Computed values

Crystal  Space group  Case  Functional  Remark  Result
(10-10) LaCl3  -  reaction LaH* + Cl* + H2(g) → LaH2* + HCl(g) at a top La atom (originally bonded to 8 Cl), cell area 1.96 nm²  HSE06-D3(BJ)//r2SCAN+rVV10  not checked against measurements  ligand-uptake reaction energy 2.24 eV
BF3 on the fluorinated (111) surface of bixbyite Y2O3 carrying 3.1 bridging F atoms per nm²  -  non-dissociative adsorption, θ = 0.52 nm⁻²  HSE06-D3//r2SCAN+rVV10  not checked against measurements  adsorption energy E_ads (negative = exothermic) -2.77 eV
a-InZnO (In:Zn = 1:1)  -  H atom (neighbours In at 1.83 Å (which has 4 O), In at 2.13 Å (5 O); nearest O at 2.83 and 2.86 Å) at an O vacancy holding one H (charge 0; as H on metal; the missing O was bonded to 3 In; nearest metals In at 2.0 Å, In at 2.3 Å, Zn at 2.8 Å, In at 2.8 Å and Zn at 3.2 Å)  r²SCAN  not checked against measurements; a learned potential made the glass; it may ionize in a larger cell; this form is never the stable one in HSE06  ¹H isotropic hyperfine parameter a 34.6 MHz; weakest principal hyperfine coupling to the hydrogen-1 nucleus 33.1 MHz; ¹H HFCC (intermediate-magnitude principal component) 33.6 MHz; ¹H hyperfine interaction along the principal axis of strongest coupling 37.1 MHz
sapphire (Al2O3)  -  pair made of a substitutional Ga impurity at the Al site and an O monovacancy, M_tot = 0 μ_B at q = +2, M_tot = 1 μ_B at q = +1, metastable state at q = +2  HISS  one charge is never the lowest (negative U); such values missed their lab check  E_em^vert (e⁻ capture, initial q = +2) 3.87 eV; vertical absorption energy for exciting an electron from the defect at charge +1 to the conduction band 7.26 eV; vertical transition energy for radiative hole capture, initial charge state +1 2.19 eV; vertical hole photoionization energy of the defect in charge state +2 5.57 eV
gaseous FeS2  -  name: iron disulfide  binary-encounter-Bethe (BEB) theory on G0W0 levels//ωB97X-D3(BJ)  not checked against measurements; a ground state's spin is unsure; spin-contaminated  σ_max (total electron-impact ionization) 11.3 Å²; electron energy E_max at peak ionization cross section 66 eV
amorphous In-Ga oxide (In:Ga = 1:1)  -  O atom (bonded to 3 In; 3.95 Å from the defect) at interstitial H (charge +1; as a hydroxyl; nearest metals Ga at 2.4 Å, In at 2.6 Å, In at 2.6 Å, In at 2.7 Å and In at 2.9 Å)  r²SCAN  not checked against measurements; a learned potential made the glass; without the cell's charged background, about 0.2 eV higher per unit of positive charge; with the core hole its sign may differ  O 1s BE shift (initial state only) vs. mean O BE of the defect-free film -0.02 eV; initial-state chemical shift of the O 1s XPS binding energy from the same atom's defect-free value 0.25 eV
CH3OH* → CH2OH* + H* on EtCp-precovered Rh(211) (1.7 EtCp/nm²)  -  A = 1.78 nm²  rev-vdW-DF2  this method missed its lab check on clean surfaces' barriers; any barrier to entering the layer is left out  transition-state level on the energy profile, with the gas-phase reactant as zero -0.22 eV
bixbyite In2O3  -  substitutional Cd impurity at the In site, In site with C2 symmetry, charge state -1, free-carrier scattering neglected, defect concentration 1 × 10²⁰ cm⁻³  PBEsol (partly with r2SCAN force constants) + T-matrix and Boltzmann transport  the same calculation in r2SCAN missed its lab check on dopants that give free carriers; the defect's scattering is probably a little low  lattice thermal conductivity at 300 K with defect scattering from force-constant changes only 12.3 W/mK
diamond cubic Si  Fd-3m  pair made of substitutional Al and the O interstitial, net spin moment: 0 μB for charge +1, 1 μB for charge 0  DD-r2SCAN  one charge is never the lowest (negative U); from an extrapolated curve; such values missed their lab check  energy released on relaxing charge state +1 from the equilibrium geometry of charge state 0 to its own 0.59 eV; energy released on relaxing charge state 0 from the equilibrium geometry of charge state +1 to its own 1.00 eV
gaseous HfCpBr  -  name: bromo(cyclopentadienyl)hafnium  binary-encounter-Bethe (BEB) theory on G0W0 levels//ωB97X-D3(BJ)  not checked against measurements; a ground state's spin is unsure; spin-contaminated  σ_max (total electron-impact ionization) 22.0 Å²; electron energy E_max at peak ionization cross section 64 eV
ordered Hf0.5Zr0.5O2  Pc  pair made of a substitutional N impurity at the O site and a substitutional N impurity at the O site, polar orthorhombic phase, Hf and Zr in alternate (001) planes, charge -1, spin 1/2, on the O site with 2 Hf and 1 Zr at a mean 2.11 Å and the O site with 2 Hf and 2 Zr at a mean 2.19 Å, about C1 symmetry, nucleus: Hf with 6 O at 2.04 to 2.25 Å and 1 N at 2.17 Å, 2.17 Å from the atom with the most spin  r2SCAN on HSE06 geometries  this charge is never the stable one; the isotropic part lacks core polarization  Hf-177 isotropic HFCC -20.8 MHz; ¹⁷⁷Hf dipolar HFC A_dip (A∥ = A_iso + 2A_dip) -0.68 MHz
aluminum antimonide (AlSb)  F-43m  Pt interstitial  HSE06  a lower state may be missing; a charge may not be stable; a further charge may be stable; this method missed its lab check  maximum stable charge state 0.00 e; lowest thermodynamically stable charge state -2 e
interstitial Co in amorphous ZrSiO4  -  charge state q = +3, electron chemical potential at midgap, average over the cells' most stable sites  r²SCAN  not checked against measurements; a learned potential made the glass  incorporation energy with respect to bulk Co 1.90 eV; dissolution energy with respect to a free Co atom -2.73 eV
Hf2Si2O5N2 (amorphous)  -  reaction Si-O + NH3 → Si-NH2 + H-O of one molecule with one Si-O bond, for one 1.59 Å bond taken as typical, with O (linking 1 Si and 1 Hf at 129°) displaced from the attacked Si (4-fold coordinated by O)  PBE0-D3(BJ) on r2SCAN+rVV10 geometries  a learned potential made the glass  computed Γ-point band gap of the cell before the molecule is introduced 5.32 eV; computed supercell band gap at Γ with the unreacted molecule nearby 5.45 eV; computed HOMO–LUMO gap of the product cell at Γ 5.30 eV
wurtzite ZnO  P63mc  Re on Zn's site, charge +2, spin 3/2, about Cs symmetry, nucleus: O with 1 Re at 1.98 Å and 3 Zn at 1.99 to 2.09 Å, 1.98 Å from the atom with the most spin, mean of 2 alike  HSE06  -  spin-up minus spin-down p occupation in the atom's PAW sphere 0.074 electrons
bare anatase TiO2(101)  -  reaction AlMe3 → AlMe2* + Me* (dissociative adsorption), 1.16 nm² cell  r2SCAN+rVV10  not checked against measurements  reactant E_ad (negative for exothermic adsorption) -1.67 eV; energy of reaction from isolated reactants to product -1.87 eV; ΔE from isolated reactants to the product in its lowest-energy configuration found -2.02 eV